Compound  Symmetry  Case  Functional  Remark  Result
ordered Mg0.4Zn0.6O  R3m  -  PBEsol+D3(BJ)  doubtful: it includes the strain energy of another functional's geometry  heat of formation -1.97 eV/atom
HfMoS4  P-6m2  -  PBE+D3(BJ)  -  heat of formation -1.17 eV/atom
ordered Ge0.75Si1.25C  Pm  -  MACE-MPA-0 (machine-learned potential)  doubtful: it relaxed to a cell whose proportions differ from the given one's by over 8%  Hill shear modulus 43.59 GPa; modulus of elasticity (Hill average) 116.8 GPa; isotropic Poisson ratio (VRH) 0.339; longitudinal sound speed in the polycrystalline material 6.627 km s⁻¹; polycrystalline transverse sound velocity 3.269 km s⁻¹; θD^el 455.7 K
ZrSnO4  Pc  -  DFT (PBE)  -  D_calc 6.217 g/cm³; avg. NN distance rNN 2.053 Å; lattice parameter along the a axis 5.211 Å; b-axis length 5.072 Å; unit cell dimension c 5.556 Å; conventional-cell β 94.79 degrees
FeCoNi2  Pmmm  under biaxial strain of -1% in the (001) plane  DFT (PBEsol)  -  largest Ni–ligand distance in the first coordination shell 2.499 Å; strain perpendicular to the (001) plane 0.601 %
ordered Sc2Se0.5Te2.5  R-3m  -  optB88-vdW  -  heat of formation -1.37 eV/atom
NiPd  R-3m  -  DFT (r2SCAN)  doubtful  spin polarization P close to the Fermi level -46.33 %
GeHf2C2Sn  P3m1  -  DFT (PBE)  -  heat of formation 0.13 eV/atom
ordered LiCl0.8Br0.2  Immm  under biaxial strain of +1.2% in the (010) plane  optB88-vdW  -  calculated band gap Eg 5.70 eV
Pd2ZnBi  Fm-3m  in the unit cell of Pd2AgBi  DFT (PBEsol)  -  c44 3.07 GPa; isotropic Poisson ratio (VRH) 0.476; longitudinal sound speed in the polycrystalline material 3.196 km s⁻¹
HfPtS4  -  two-dimensional (2D) nanosheet  DFT (PBEsol)  -  conduction band minimum below the vacuum level 5.18 eV
ordered In0.5Ga1.5O3  R3  -1.5% uniaxial strain parallel to [0001]  DFT (PBEsol)  -  ⟨ε⊥⟩ 0.363 %
MoReS2Te2  P-6m2  -  vdW-DF-C09  -  DOS near EF (about ±0.2 eV) 0.307 states/eV per atom
Zr3NbC4  R-3m  +2% biaxial strain in the (0001) plane, other dimensions held  DFT (r2SCAN)  -  DOS near EF (about ±0.2 eV) 0.256 states/eV per atom; energy difference ΔE with respect to the unstrained lattice 18.04 meV per atom; average in-plane stress (tensile positive) 11.20 GPa
rhombohedral KNbO3  R3m  -1% biaxial strain in the (0001) plane  DFT (PBEsol)  doubtful: the result may have an error that comes from the set-up or the analysis  directional harmonic mean hole mass ⟨1/mh*⟩⁻¹ 1.412 m_0
RuCoB2  I-4m2  -  PET-OMat-S (machine-learned potential)  -  atomic volume 8.9 Å³ per atom